DFT results

formula; symmetry; method; mean atomic volume [Å³ per atom]
RbLiBeTe2; I-4m2, tetragonal; r2SCAN+rVV10; 26.9